DFT results

Q: What does DFT-PBEsol give for Mn2GeSn in #123 (remark: not the ground state)?
A: The D(E) averaged from about 0.2 eV below to about 0.2 eV above EF is 0.963 states/eV per atom, the mean Fermi speed is 2.308 10⁵ m/s, the spin polarization near the Fermi level is -30.02 %, the elastic stiffness constant C11 is 183.6 GPa, the elastic stiffness constant C12 is 51.80 GPa and the elastic stiffness constant C13 is 55.03 GPa.

Task: estimate the DFT-PBEsol result for K2Pd in #191.
Answer: mean atomic volume 28.0 A^3/atom

Task: estimate the HSEsol result for C10H8Cl2CuI2N2 in P-1 (+1.5% uniaxial strain along [100]) (remark: doubtful).
Answer: electron effective mass 2.90 m₀

Q: What does DFT-PBEsol give for Co2AlPb2 in #164 (remark: without LO-TO splitting)?
A: The ω_max(Γ) is 369 cm-1.

Task: estimate the rev-vdW-DF2 result for Zr2PtS6 in #162.
Answer: median photon energy of the optical transitions 2.947 eV

Task: estimate the DFT (LDA) result for C14H4Cl6N4 in #2.
Answer: theoretical electronic band gap 1.77 eV

Task: estimate the PBEsol+SOC result for Rb2MnH4 in #139 (remark: not the ground state).
Answer: D(E) averaged from about 0.2 eV below to about 0.2 eV above EF 0.482 states/eV per atom, highest spin magnetic moment among all atomic sites 3.802 μ_B and maximum on-site orbital magnetic moment (absolute value) 0.026 μ_B

Q: What does HSE12s give for TiRh in #123 (uniaxial strain ∥ [001]: +3%)?
A: The mean Fermi speed is 5.591 10⁵ m/s.

Task: estimate the DFT-r2SCAN result for Mn2Ag2AsS6 in #12 (ferromagnetic configuration).
Answer: D(E) averaged from about 0.4 eV below to about 0.4 eV above EF 0.372 states/eV per atom, spin polarization near the Fermi level 45.11 % and highest spin magnetic moment among all atomic sites 3.323 μ_B

Q: What does DFT-HSE06 give for Zr4ZnCdS in #2?
A: The theoretical electronic band gap is 0.00 eV.

Q: What does DFT-HSE06 give for HfSiGe2O8 in #2 (ordered P-1 structure with 50% unlike-atom pairs)?
A: The calculated density is 6.895 g/cc, the nearest-neighbor distance averaged over all atoms is 1.839 Å, the a-axis lattice constant is 5.850 Å, the b is 6.919 Å and the c-axis lattice parameter is 6.932 Å.

Q: What does HSE06+D3 give for CH4N2O in #62 (remark: doubtful: two programs disagree under rVV10)?
A: The mean atomic volume is 8.2 A^3/atom.

Q: What does DFT-PBEsol give for CoAg3Ti3Al in #21?
A: The theoretical electronic band gap is 0.00 eV.

Task: estimate the DFT-HSE06 result for Rb2MoOCl5 in #107 (constrained to the K2MoOCl5 lattice).
Answer: highest spin magnetic moment among all atomic sites 0.897 μ_B

Q: What does PET-OMat-S (machine-learned potential) give for Rh2Cu3 in #166?
A: The ΔEf is 0.04 eV/atom.

Q: What does DFT-PBEsol give for Cr3As in #223?
A: The mean atomic volume is 11.6 A^3/atom.